First-principles data

| formula | space group | functional | formation energy [eV per atom] |
|---|---|---|---|
| Ca2Cl6CsNa | R3 | PET-MAD-S 1.6+D3(BJ) (machine-learned potential) | -2.6 |